[DFT-r2SCAN] AgF (P63/mmc), (10-10) surface, 13.2 Å film: surface energy per unit area = 0.45 J/m2
[DFT-r2SCAN] Nb₄VC₅ (110) (C2/m), 5.9 Å film: mean NN distance = 2.017 angstrom, distance between the top and bottom atomic planes of the slab = 4.958 angstrom, minimum distance between any two atoms = 1.861 angstrom
[DFT-PBEsol] RhNiCu₂ (I4̄m2): elastic stiffness constant C12 = 178.8 GPa, elastic stiffness constant C13 = 181.3 GPa, elastic stiffness constant C33 = 269.3 GPa, elastic stiffness constant C44 = 112.8 GPa, maximum local spin moment = 0.550 μB, Poisson's ratio (Hill) = 0.339
[LDA (VWN)] Rh₂Ni₃ (0001) (R3̄m), 10.3 Å film: density of electronic states g(E) within roughly 0.2 eV on either side of the Fermi level = 1.923 states/eV per atom, spin polarization near the Fermi level = -32.90 %, maximum local spin moment = 0.803 μB
[DFT-r2SCAN] Zr2ZnIn (P4/mmm), (110) surface, 6.4 Å film: work function Φ = 3.71 eV
[r2SCAN+D4] ordered Cd₀.₆₂₅Zn₀.₃₇₅Se₀.₂₅Te₀.₇₅ (R3m), neutral missing Cd atom (v(Cd)) (site 4 of 5), 48-atom cell, from the pure elements (remark: doubtful: it includes the strain energy of another functional's geometry): formation energy E_f = 2.69 eV
[DFT-r2SCAN] In₅Al₂As₇ (I4̄m2), Ti-for-In substitution (Ti(In)) (site 3 of 3), 1 in 10: total spin moment ms of the cell = 1 μB, maximum local spin moment = 0.875 μB
[v2-sregTM] Mg₃Zr₂Ga₃ (Pmmm), neutral missing Zr atom (v(Zr)), 32-atom cell: density of electronic states g(E) within roughly 0.4 eV on either side of the Fermi level = 0.365 states/eV per atom
[PET-OMAD-S (machine-learned potential)] LaGa (Cmcm): atomic volume = 24.2 Å3/atom
[DFT-PBEsol] La₃Pd₂Au₃ (110) (Cmcm), 7.7 Å film: density of electronic states g(E) within roughly 0.2 eV on either side of the Fermi level = 0.660 states/eV per atom
[PET-OMAD-S (machine-learned potential)] Zr₃Ti₃Ge₂P (P6̄2m): enthalpy of formation = -0.99 eV/atom
[GFN1-xTB (tight binding)] InAlGa₄PAs₅ (Cm): G_Hill = 28.01 GPa, VRH-averaged elastic modulus E = 73.04 GPa, ω_max(Γ) of the simulation cell = 385.0 cm-1, mixing energy relative to InAl₅PAs₅ and InGa₅PAs₅ in the Cm structure = -16.60 meV/atom, Poisson's ratio (Hill) = 0.304, calculated Vickers hardness (empirical relation) = 4.230 GPa
[DFT-PBEsol] Pd₈SbP₂ (C2/m): Debye temperature (elastic) = 269.3 K
[r2SCAN+rVV10] Cs2SnHg2Te4 (C2/m), (010) surface, 9.4 Å film: ionization potential = 3.92 eV
[DFT-r2SCAN] ordered Ta₂Se₁.₅S₁.₅ (Pm): enthalpy of formation = -1.00 eV/atom
[DFT-PBEsol] TiTaNbMn3 (I4/mmm): net magnetization = 0.04 μB per atom
[DFT-r2SCAN] B3Si (C2/m), Hg substituting for B (site 4 of 4), 1 in 48: a = 10.71 angstrom, unit-cell edge length b = 12.57 angstrom, length of lattice vector c = 6.284 angstrom, average distance from the dopant site to its 6 nearest neighbors = 2.231 angstrom, change in average atomic volume = 2.919 %
[optB86b-vdW] Mn2NiAl3 (P4/mmm): density of electronic states g(E) within roughly 0.2 eV on either side of the Fermi level = 0.547 states/eV per atom, spin polarization near the Fermi level = -21.02 %, maximum local spin moment = 2.356 μB
[EAM (force field)] CoNi5 (P4/mmm), (101) surface, 7.1 Å film: surface energy per unit area = 2.08 J/m2
[r2SCAN+SOC] L12 UIr₃ (111), 9.2 Å film: density of electronic states g(E) within roughly 0.2 eV on either side of the Fermi level = 1.213 states/eV per atom
[SG4] TaIrGe (F4̄3m): CBM effective mass = 0.27 m0
[DFT-HSE06] ZnIn₂Se₂S₂ (Cmm2): atomic volume = 25.9 Å3/atom
[r2SCAN+SOC] LaCu₂ (I4₁/amd) (remark: doubtful: it includes the strain energy of another functional's geometry): enthalpy of formation = -0.19 eV/atom
[r2SCAN+D3(BJ)-ATM] Ga₃Al₄P₂As₅ (I4̄m2): theoretical maximum gap around the Fermi energy = 1.685 eV, theoretical energy separation between the highest filled and lowest empty states = 1.685 eV
[HISS] FeAlGe (P4₂/mmc), Cu-for-Fe substitution (Cu(Fe)), 1 in 8: density of electronic states g(E) within roughly 0.4 eV on either side of the Fermi level = 0.299 states/eV per atom
[MACE-MPA-0 (machine-learned potential)] Sr₅Zn₆ (C2/m), Li-for-Zn substitution (Li(Zn)) (site 3 of 3), 1 in 18: energy of substitution = 0.45 eV
[HSEsol] Ni6GeTe2 (I4mm), (100) surface, 3.7 Å film: density of electronic states g(E) within roughly 0.2 eV on either side of the Fermi level = 0.417 states/eV per atom
[DFT-r2SCAN] Cu₁₀Sn₅Te₁₄I (P1): a = 9.711 angstrom, unit-cell edge length b = 9.768 angstrom, length of lattice vector c = 10.62 angstrom
[SCAN+rVV10] ScPd6Sn2 (P-62m), (10-10) surface, 19.4 Å film: density of electronic states g(E) within roughly 0.2 eV on either side of the Fermi level = 0.313 states/eV per atom
[DFT-r2SCAN] LaIrSbO₆ (112̄0) (P312), 5.3 Å film: net magnetization = 0.11 μB per atom
[DFT-HSE06] NiCu2Sn4 (R-3m), (10-11) surface, 10.8 Å film: work function Φ = 4.38 eV
[HSE12s] FePdNi₃ (100) (P1̄), 8.2 Å film (remark: doubtful: it includes the strain energy of another functional's geometry): surface energy per unit area = 1.40 J/m2